Calculated properties

6H-cadmium diiodide (space group P3m1, no. 156), electrons in the conduction band | r2SCAN with spin–orbit coupling | Seebeck coefficient at 900 K (doping 1e+18 per cm³): -669 μV/K | Seebeck coefficient at 900 K (doping 1e+19 per cm³): -471 μV/K | Seebeck coefficient at 900 K (doping 1e+20 per cm³): -278 μV/K | Seebeck coefficient at 900 K (doping 1e+21 per cm³): -114 μV/K
Pb2ZrTiO6 (lead zirconate titanate 50/50) (space group P4mm, no. 99), electrons in the conduction band | HSE06 with spin–orbit coupling | Seebeck coefficient at 900 K (doping 1e+18 per cm³): -518 μV/K | Seebeck coefficient at 900 K (doping 1e+19 per cm³): -323 μV/K | Seebeck coefficient at 900 K (doping 1e+20 per cm³): -156 μV/K | Seebeck coefficient at 900 K (doping 1e+21 per cm³): -106 μV/K
BiSb3Te6 (space group R3m, no. 160), electrons in the conduction band | HSE06 with spin–orbit coupling | Seebeck coefficient at 900 K (doping 1e+18 per cm³): 48 μV/K | Seebeck coefficient at 900 K (doping 1e+19 per cm³): 7 μV/K
C4H2KN3O (space group P21/c), electrons | r2SCAN with spin–orbit coupling (remark: The electrons are so heavy that they may hop rather than move in bands, which the calculation assumes) | Seebeck coefficient at 900 K (doping 1e+18 per cm³): -775 μV/K | Seebeck coefficient at 900 K (doping 1e+19 per cm³): -577 μV/K | Seebeck coefficient at 900 K (doping 1e+20 per cm³): -378 μV/K | Seebeck coefficient at 900 K (doping 1e+21 per cm³): -172 μV/K
ZnS (zinc monosulfide) (space group P3m1, no. 156), electrons in the conduction band | r2SCAN with spin–orbit coupling | Seebeck coefficient at 900 K (doping 1e+18 per cm³): -430 μV/K | Seebeck coefficient at 900 K (doping 1e+19 per cm³): -237 μV/K | Seebeck coefficient at 900 K (doping 1e+20 per cm³): -88 μV/K
CuIn2PSe2 (space group I-4m2), holes | HSE06 with spin–orbit coupling | Seebeck coefficient at 900 K (doping 1e+18 per cm³): 416 μV/K | Seebeck coefficient at 900 K (doping 1e+19 per cm³): 489 μV/K | Seebeck coefficient at 900 K (doping 1e+20 per cm³): 300 μV/K | Seebeck coefficient at 900 K (doping 1e+21 per cm³): 136 μV/K
BiTeSe3 (space group P2_1/m, no. 11), holes | r2SCAN with spin–orbit coupling (remark: The undoped crystal's own electrons and holes change the coefficient by 10 μV/K or more up to 10²¹ per cm³ at 300 K, up to 10²¹ at 600 K and up to 10²¹ at 900 K, and the second set's often at heavier doping and lower temperature too. Those values, of which some even have their sign reversed, hang on the overlap, and on giving electrons and holes the same relaxation time. r2SCAN can close a real gap. HSE06 gives these bands no gap) | Seebeck coefficient at 900 K (doping 1e+18 per cm³): -4 μV/K | Seebeck coefficient at 900 K (doping 1e+19 per cm³): -4 μV/K | Seebeck coefficient at 900 K (doping 1e+20 per cm³): -4 μV/K
β-dipotassium ditelluride, electrons in the conduction band | r2SCAN with spin–orbit coupling (remark: The undoped crystal's own electrons and holes change the coefficient by 10 μV/K or more up to 10¹⁸ per cm³ at 900 K, and the second set's often at heavier doping and lower temperature too. Those values hang on the gap, and on giving electrons and holes the same relaxation time. r2SCAN usually makes a gap too narrow. HSE06 gives these bands a gap of 1.19 eV) | Seebeck coefficient at 900 K (doping 1e+21 per cm³): -95 μV/K
HfSiTe (space group P4/nmm), holes | r2SCAN with spin–orbit coupling (remark: The undoped crystal's own electrons and holes change the coefficient by 10 μV/K or more up to 10²¹ per cm³ at 300 K, up to 10²¹ at 600 K and up to 10²¹ at 900 K, and the second set's often at heavier doping and lower temperature too. Those values, of which some even have their sign reversed, hang on the overlap, and on giving electrons and holes the same relaxation time. r2SCAN can close a real gap. HSE06 gives these bands no gap) | Seebeck coefficient at 900 K (doping 1e+21 per cm³): -1 μV/K
Sn4GeTe4Se (space group R3m, no. 160), electrons in the conduction band | r2SCAN with spin–orbit coupling (remark: The undoped crystal's own electrons and holes change the coefficient by 10 μV/K or more up to 10¹⁸ per cm³ at 300 K, up to 10¹⁹ at 600 K and up to 10²⁰ at 900 K, and the second set's often at heavier doping and lower temperature too. Those values hang on the gap, and on giving electrons and holes the same relaxation time. r2SCAN usually makes a gap too narrow. HSE06 gives these bands a gap of 0.17 eV) | Seebeck coefficient at 900 K (doping 1e+18 per cm³): -26 μV/K | Seebeck coefficient at 900 K (doping 1e+21 per cm³): -132 μV/K
LaBiO3 (space group R3c), holes | HSE06 with spin–orbit coupling | Seebeck coefficient at 900 K (doping 1e+18 per cm³): 847 μV/K | Seebeck coefficient at 900 K (doping 1e+19 per cm³): 648 μV/K | Seebeck coefficient at 900 K (doping 1e+20 per cm³): 450 μV/K | Seebeck coefficient at 900 K (doping 1e+21 per cm³): 251 μV/K
RuSe2 (ruthenium diselenide) (space group Pa-3, no. 205), holes | HSE06 with spin–orbit coupling | Seebeck coefficient at 900 K (doping 1e+18 per cm³): 646 μV/K | Seebeck coefficient at 900 K (doping 1e+19 per cm³): 714 μV/K | Seebeck coefficient at 900 K (doping 1e+20 per cm³): 519 μV/K | Seebeck coefficient at 900 K (doping 1e+21 per cm³): 321 μV/K
SrCa2Te3 (space group P-3m1, no. 164), holes | r2SCAN with spin–orbit coupling | Seebeck coefficient at 900 K (doping 1e+21 per cm³): 69 μV/K
Sm3AlC (space group Pm-3m), holes | HSE | Seebeck coefficient at 900 K (doping 1e+18 per cm³): 26 μV/K | Seebeck coefficient at 900 K (doping 1e+19 per cm³): 27 μV/K | Seebeck coefficient at 900 K (doping 1e+20 per cm³): 40 μV/K | Seebeck coefficient at 900 K (doping 1e+21 per cm³): 115 μV/K
Sb4Se3 (space group R-3m, no. 166), electrons in the conduction band | r2SCAN with spin–orbit coupling (remark: The undoped crystal's own electrons and holes change the coefficient by 10 μV/K or more up to 10²⁰ per cm³ at 300 K, up to 10²⁰ at 600 K and up to 10²⁰ at 900 K, and the second set's often at heavier doping and lower temperature too. Those values, of which some even have their sign reversed, hang on the overlap, and on giving electrons and holes the same relaxation time. r2SCAN can close a real gap. HSE06 gives these bands no gap) | Seebeck coefficient at 900 K (doping 1e+18 per cm³): -7 μV/K | Seebeck coefficient at 900 K (doping 1e+19 per cm³): -8 μV/K
half-Heusler TaFeSb (space group F-43m, no. 216), holes | HSE06 with spin–orbit coupling | Seebeck coefficient at 900 K (doping 1e+18 per cm³): 808 μV/K | Seebeck coefficient at 900 K (doping 1e+19 per cm³): 611 μV/K | Seebeck coefficient at 900 K (doping 1e+20 per cm³): 413 μV/K | Seebeck coefficient at 900 K (doping 1e+21 per cm³): 223 μV/K
Ge4As2Te7 (space group R-3m), electrons | r2SCAN with spin–orbit coupling (remark: The undoped crystal's own electrons and holes change the coefficient by 10 μV/K or more up to 10¹⁹ per cm³ at 300 K, up to 10²⁰ at 600 K and up to 10²⁰ at 900 K, and the second set's often at heavier doping and lower temperature too. Those values, of which some even have their sign reversed, hang on the gap, and on giving electrons and holes the same relaxation time. r2SCAN can close a real gap) | Seebeck coefficient at 900 K (doping 1e+18 per cm³): 59 μV/K | Seebeck coefficient at 900 K (doping 1e+19 per cm³): 43 μV/K | Seebeck coefficient at 900 K (doping 1e+21 per cm³): -135 μV/K
Sn5Se7 (space group C2/m, no. 12), holes | HSE06 with spin–orbit coupling | Seebeck coefficient at 900 K (doping 1e+18 per cm³): 8 μV/K | Seebeck coefficient at 900 K (doping 1e+19 per cm³): 9 μV/K
ordered Cd0.8Zn0.2O (space group R3m, no. 160), holes | HSE06 with spin–orbit coupling | Seebeck coefficient at 900 K (doping 1e+18 per cm³): 646 μV/K | Seebeck coefficient at 900 K (doping 1e+19 per cm³): 590 μV/K | Seebeck coefficient at 900 K (doping 1e+20 per cm³): 395 μV/K | Seebeck coefficient at 900 K (doping 1e+21 per cm³): 211 μV/K
TaSe3 (space group P21/m), holes | r2SCAN with spin–orbit coupling (remark: The undoped crystal's own electrons and holes change the coefficient by 10 μV/K or more up to 10²⁰ per cm³ at 300 K, up to 10²¹ at 600 K and up to 10²¹ at 900 K, and the second set's often at heavier doping and lower temperature too. Those values hang on the overlap, and on giving electrons and holes the same relaxation time. r2SCAN can close a real gap. HSE06 gives these bands no gap) | Seebeck coefficient at 900 K (doping 1e+18 per cm³): 17 μV/K | Seebeck coefficient at 900 K (doping 1e+19 per cm³): 18 μV/K
BaNb2O3(PO4)2 (space group R-3c, no. 167), electrons in the conduction band | r2SCAN with spin–orbit coupling | Seebeck coefficient at 900 K (doping 1e+18 per cm³): -832 μV/K | Seebeck coefficient at 900 K (doping 1e+19 per cm³): -634 μV/K | Seebeck coefficient at 900 K (doping 1e+20 per cm³): -436 μV/K | Seebeck coefficient at 900 K (doping 1e+21 per cm³): -235 μV/K
Bi4Te5S (space group Cm), holes | r2SCAN with spin–orbit coupling (remark: The undoped crystal's own electrons and holes change the coefficient by 10 μV/K or more up to 10¹⁹ per cm³ at 300 K, up to 10²⁰ at 600 K and up to 10²⁰ at 900 K, and the second set's often at heavier doping and lower temperature too. Those values hang on the gap, and on giving electrons and holes the same relaxation time. r2SCAN usually makes a gap too narrow. HSE06 gives these bands a gap of 0.04 eV) | Seebeck coefficient at 900 K (doping 1e+18 per cm³): 2 μV/K | Seebeck coefficient at 900 K (doping 1e+19 per cm³): 17 μV/K
Ba3Sn2O7 (space group I4/mmm, no. 139), holes | HSE06 with spin–orbit coupling | Seebeck coefficient at 900 K (doping 1e+18 per cm³): 859 μV/K | Seebeck coefficient at 900 K (doping 1e+19 per cm³): 661 μV/K | Seebeck coefficient at 900 K (doping 1e+20 per cm³): 463 μV/K | Seebeck coefficient at 900 K (doping 1e+21 per cm³): 267 μV/K
K2PtTe2 (space group Immm, no. 71), holes | HSE06 with spin–orbit coupling | Seebeck coefficient at 900 K (doping 1e+18 per cm³): 694 μV/K | Seebeck coefficient at 900 K (doping 1e+19 per cm³): 502 μV/K | Seebeck coefficient at 900 K (doping 1e+20 per cm³): 307 μV/K | Seebeck coefficient at 900 K (doping 1e+21 per cm³): 141 μV/K